Computed values

| crystal | space group | method | result |
|---|---|---|---|
| Sn3Ge | P-4m2 | PBEsol + spin-orbit coupling | total e–ph coupling constant 0.05; Σλ_ν/λ for the three lowest phonon branches (ν = 1–3) 33 %; superconducting transition temperature 0.00 K; anisotropic superconducting transition temperature 0.00 K; electronic heat capacity coefficient renormalised by electron-phonon coupling 0.72 mJ/(K² mol of formula units); total density of states at E<sub>F</sub> (spin up + spin down) 0.07 per eV per atom |
| scheelite-type CaMoO4 | I41/a | r2SCAN | average frequency weighted by the Ca partial VDOS 200 cm^-1; average frequency weighted by the Mo partial VDOS 287 cm^-1; average frequency weighted by the O partial VDOS 443 cm^-1 |
| orthorhombic Cs<sub>2</sub>VF<sub>6</sub> | Cmcm | HSE06 | high-frequency dielectric constant ε<sub>∞</sub> 2.33; refractive index (RI) 1.53; birefringence 0.019; sub-bandgap reflectance 0.043; clamped-ion polarisability 12.1 Å³ per formula unit |
| hexagonal MnPdGe | P-62m | r2SCAN | maximum phonon frequency 269 cm^-1; centroid of the phonon DOS 146 cm^-1; Debye temperature Θ<sub>D</sub> based on the mean phonon frequency ⟨ω⟩ 280 K; widest gap in the phonon density of states 12 cm^-1; zero-point energy 27.1 meV per atom; mass-specific isochoric heat capacity at 298 K 0.305 J g⁻¹ K⁻¹ |